orthorhombic TaNb2Mn (Immm, orthorhombic) by HSE → E_f 0.29 eV per atom
tetragonal Zr2TiGa (P4/mmm, tetragonal) by GGA-PBEsol → E_f -0.35 eV per atom
CrB-type WB by r²SCAN → E_f -0.36 eV per atom [experimental value: WB (I41/amd): formation enthalpy -17 kcal/mol, or -0.369 eV/atom (298 K)]
trigonal Mg2PbS3 (P-3m1, trigonal) by r²SCAN → E_f -1.30 eV per atom
Sr3CaHg8 (Cm) by GGA-PBEsol → E_f -0.56 eV per atom
tetragonal Ir2Ni2GeSi (P4mm, tetragonal) by HSE → E_f -0.38 eV per atom
tetragonal Au5InGe (P4/mmm, tetragonal) by mBEEF (remark: doubtful: it includes the strain energy of another functional's geometry) → E_f -0.09 eV per atom
cubic Mn3CrRu4 (Im-3m, cubic) by PET-OMat-S (machine-learned potential) → E_f 0.05 eV per atom
tetragonal Mg2YFe2 (I4/mmm, tetragonal) by LAK → E_f 0.27 eV per atom
orthorhombic MgAl2Se4 (Cccm, orthorhombic) by GGA-PBEsol → E_f -0.85 eV per atom
BaCdCO3F2 (P63/m) by r²SCAN+D4 → E_f -2.53 eV per atom
Hf4PdPt3Ge4 (P-43m) by PET-MAD-S 1.6 (machine-learned potential) → E_f -0.97 eV per atom
monoclinic HgMoO4 (C2/c, monoclinic) by HSE → E_f -1.41 eV per atom
hexagonal Hf2ZnN (P63/mmc, hexagonal) by MACE-MPA-0 (machine-learned potential) → E_f -1.01 eV per atom
rhombohedral BeZn3SeTe3 (R3m, rhombohedral) by PET-MAD-S 1.6+D3(BJ) (machine-learned potential) → E_f -0.55 eV per atom
orthorhombic YNi4Al (Cmmm, orthorhombic) by r²SCAN → E_f -0.50 eV per atom
trigonal AgAuIn2 (P-3m1, trigonal) by r²SCAN → E_f -0.16 eV per atom
tetragonal Y2HfGa5 (I4mm, tetragonal) by vdW-DF3-opt1 (remark: doubtful: it includes the strain energy of another functional's geometry) → E_f -0.56 eV per atom
trigonal Ti2PtS3Se3 (P3m1, trigonal) by rVV10 → E_f -0.96 eV per atom
triclinic RbScC2S2O4 (P-1, triclinic) by GGA-PBEsol → E_f -1.59 eV per atom
La2CuSiAl6 (P4mm) by GGA-PBEsol → E_f -0.43 eV per atom
orthorhombic Ag2PdSn (Amm2, orthorhombic) by SG4 → E_f -0.08 eV per atom
hexagonal CePdSb (P63/mmc, hexagonal) by r²SCAN → E_f -1.20 eV per atom
tetragonal Ba3BeN2O (P4/mmm, tetragonal) by HSE → E_f -1.21 eV per atom
monoclinic BaHBr2 (P2/m, monoclinic) by PET-OMat-S (machine-learned potential) → E_f -1.78 eV per atom
tetragonal Rb2PoI6 (I4/m, tetragonal) by GGA-PBEsol → E_f -1.03 eV per atom
Sn4SiGe3 (R3m) by r²SCAN+rVV10 → E_f 0.11 eV per atom
La2CuPS5 (Ima2) by GGA-PBEsol → E_f -1.37 eV per atom
rhombohedral Zn3ScAlS6 (R3m, rhombohedral) by HSE06+D3(BJ) → E_f -1.22 eV per atom
monoclinic Sr2CuI6 (C2/m, monoclinic) by r²SCAN (remark: doubtful: it includes the strain energy of another functional's geometry) → E_f -1.45 eV per atom
rhombohedral Cu5Pb (R32, rhombohedral) by HSE → E_f 0.12 eV per atom
tetragonal La2CdCu (P4/mmm, tetragonal) by GAM → E_f -0.15 eV per atom